Computed values

Calculations on the (10-12) surface of BiRu2O6 in P-31m (ending in O over Ru) with r2SCAN yield a local magnetic moment of the topmost Ru atoms of 0.28 Bohr magnetons. With r2SCAN, we obtain for the (0 0 1) facet of CuFe2InSe4 in I-42m (outermost layer a half layer of Fe, subsurface 2 Se) a local magnetic moment of the topmost Fe atoms of 3.20 Bohr magnetons. Calculations on the (110) surface of NiCoCr4S8 in F-43m (ending in half a plane of S over half a plane of Cr, half a plane of S and NiCoCr2S4) with r2SCAN yield a local magnetic moment of the topmost Cr atoms of 2.62 Bohr magnetons, a local magnetic moment of the topmost Co atoms of 2.34 Bohr magnetons and a local magnetic moment of the topmost Ni atoms of 1.13 Bohr magnetons. Calculations on the (0 1 0) facet of Bi2CoNiO6 in P2_1/c (outermost layer O, subsurface O and Bi) with r2SCAN yield a local magnetic moment of the topmost Ni atoms of 1.52 Bohr magnetons. Calculations on the (100) surface of V3Al in Pm-3n (ending in half a plane of V over V2Al) with r2SCAN yield a local magnetic moment of the topmost V atoms of 2.02 Bohr magnetons. Calculations on the (101) surface of Eu2In in Pnma (ending in Eu over In and 2 Eu) with r2SCAN yield a local magnetic moment of the topmost Eu atoms of 7.07 Bohr magnetons. With r2SCAN, we obtain for the (9 1 -1) facet of Cr5KS8 in C2/m (outermost layer CrS3 (out of Cr5KS8), subsurface KCr4S5 (out of Cr5KS8) and Cr5KS8) a local magnetic moment of the topmost Cr atoms of 2.56 Bohr magnetons. Calculations on the (0 0 1) facet of green phase Y211 (outermost layer Ba, subsurface O) with r2SCAN yield a local magnetic moment of the topmost Cu atoms of 0.59 Bohr magnetons. Calculations on the (1 0 1) facet of In2IrO6 in P4_2/mnm (outermost layer InO, subsurface O) with r2SCAN yield a local magnetic moment of the topmost Ir atoms of 0.33 Bohr magnetons. With r2SCAN, we obtain for the (1 1 0) facet of Co2InZr2 in P4/mbm (outermost layer a half layer of In, subsurface Zr) a local magnetic moment of the topmost Co atoms of 1.64 Bohr magnetons. With r2SCAN, we obtain for the (0 0 1) facet of CoPV in Pnma (outermost layer V, subsurface P) a local magnetic moment of the topmost V atoms of 1.88 Bohr magnetons. Calculations on the (1 0 0) facet of B2Mg2NiRh5 in P4/mbm (outermost layer Rh, subsurface Mg) with r2SCAN yield a local magnetic moment of the topmost Ni atoms of 1.18 Bohr magnetons. With r2SCAN, we obtain for the (10-11) facet of hexagonal silver nickelate in P6_3/mmc (outermost layer a half layer of Ni, subsurface O) a local magnetic moment of the topmost Ni atoms of 1.34 Bohr magnetons. With r2SCAN+U, we obtain for the (1 0 -2) facet of GaO6Sr2W in P2_1/c (outermost layer a half layer of Ga, subsurface O) a local magnetic moment of the topmost W atoms of 0.00 Bohr magnetons. With r2SCAN, we obtain for the (1 1 0) facet of half-Heusler GdPtSb (outermost layer GdPtSb, subsurface GdPtSb) a local magnetic moment of the topmost Gd atoms of 7.05 Bohr magnetons. Calculations on the (2 0 -1) facet of chromium(II) bromide in C2/m (outermost layer Br, subsurface Cr) with r2SCAN+U+rVV10 yield a local magnetic moment of the topmost Cr atoms of 3.54 Bohr magnetons. With r2SCAN, we obtain for the (0 1 0) facet of C2Cr2V in Cmcm (outermost layer a half layer of C, subsurface a half layer of C and 2 Cr) a local magnetic moment of the topmost Cr atoms of 2.04 Bohr magnetons. Calculations on the (1 0 0) facet of spinel MnO4Rh2 (outermost layer a half layer of Mn, subsurface 2 O) with r2SCAN+U yield a local magnetic moment of the topmost Mn atoms of 4.16 Bohr magnetons. With r2SCAN+U, we obtain for the (1 0 0) facet of CrNaO6Si2 in C2/c (outermost layer a half layer of NaCr, subsurface O) a local magnetic moment of the topmost Cr atoms of 2.26 Bohr magnetons. Calculations on the (01-12) surface of CaCu2F9 in P321 (ending in CuF2 over F) with r2SCAN (remark: The electron affinity lies outside the usual range, so it may be wrong) yield a local magnetic moment of the topmost Cu atoms of 0.00 Bohr magnetons. Calculations on the (0 0 1) facet of copper tungstate in P-1 (outermost layer a half layer of O, subsurface WO2) with r2SCAN yield a local magnetic moment of the topmost Cu atoms of 0.62 Bohr magnetons. With r2SCAN, we obtain for the (10-11) facet of AuCrS2 in R-3m (outermost layer a half layer of Cr, subsurface S) a local magnetic moment of the topmost Cr atoms of 2.75 Bohr magnetons. With r2SCAN+U, we obtain for the (11-1) surface of MoSi2O6 in C2/c (ending in O over Si) a local magnetic moment of the topmost Mo atoms of 1.04 Bohr magnetons. Calculations on the (1 1 0) facet of EuGe2Ni in Cmcm (outermost layer Eu, subsurface Ge) with r2SCAN yield a local magnetic moment of the topmost Eu atoms of 6.82 Bohr magnetons.